{"formula": "Ag2Sn3GeTe6", "sg": "C2/m", "xc": "PET-OMAD-S (machine-learned potential)", "lowest optical-branch frequency at the BZ center (negative for an imaginary mode) [1/cm]": 31.45}
{"formula": "P", "sg": "Fmmm", "case": "at 3 GPa", "measured": "P (phase not stated) at ambient pressure: density = 1.8 g/cm³ (293 K, lower of two allotrope values)", "xc": "r2SCAN+D3(BJ)", "volumetric mass density [g/cm³]": 3.694}
{"formula": "Al₆PAs₂Sb₃", "sg": "No. 8", "xc": "evGW@r2SCAN", "computed VBM–CBM gap [eV]": 1.46}
{"formula": "CrCu₃", "sg": "No. 139", "xc": "r2SCAN", "net magnetic moment μ [μB/atom]": 0.00}
{"formula": "BaAuP", "sg": "No. 187", "xc": "PET-OMat-S (machine-learned potential)", "formation enthalpy [eV/atom]": -0.89}
{"formula": "alpha-MoB2", "sg": "P6/mmm", "case": "+1.5% biaxial strain in the (11-20) plane", "xc": "r2SCAN", "D(E) averaged from about 0.2 eV below to about 0.2 eV above E_F [states/eV per atom]": 0.493, "Fermi velocity averaged over the Fermi surface [10⁵ m/s]": 6.499, "strain energy [meV atom⁻¹]": 7.631, "average in-plane stress (tensile positive) [GPa]": 9.143}
{"formula": "CoPd₂Ni₆", "sg": "No. 12", "xc": "SevenNet-0 (machine-learned potential)", "formation enthalpy [eV/atom]": 0.08}
{"formula": "Ca₂YPt₂PdGa₃", "sg": "No. 38", "case": "under an applied pressure of 3 GPa", "xc": "r2SCAN", "D(E) averaged from about 0.2 eV below to about 0.2 eV above E_F [states/eV per atom]": 0.487}
{"formula": "CaH2Te2", "sg": "P-3m1", "xc": "rVV10", "direction-averaged hole mass m_h (harmonic mean) [mₑ]": 0.512, "shear modulus (VRH average) [GPa]": 5.29, "polycrystalline Young's modulus (Hill) [GPa]": 14.24, "c11 [GPa]": 26.70, "c12 [GPa]": 18.48}
{"formula": "SnPtS₂Te₂", "sg": "No. 44", "case": "+2% [010] uniaxial strain, lateral dimensions fixed", "xc": "PBEsol", "D(E) averaged from about 0.4 eV below to about 0.4 eV above E_F [states/eV per atom]": 0.290, "strain energy [meV atom⁻¹]": 1.499, "applied uniaxial stress (σ > 0 for tension) [GPa]": 0.968}
{"formula": "Mn4FePtNi4", "sg": "P4mm", "case": "+1.6% biaxial strain in the (001) plane", "xc": "PBEsol+SOC", "D(E) averaged from about 0.2 eV below to about 0.2 eV above E_F [states/eV per atom]": 0.833, "maximum atom-resolved spin moment [μ_B]": 3.444, "magnitude of the largest atomic orbital magnetic moment [μ_B]": 0.070}
{"formula": "FeIr₄In₃", "sg": "No. 123", "xc": "PBEsol", "remark": "doubtful", "E_MAE (easy axis > 0) [meV atom⁻¹]": 0.405, "magneto-crystalline anisotropy energy (MAE) per volume (positive values favour an easy axis) [MJ/m³]": 4.125}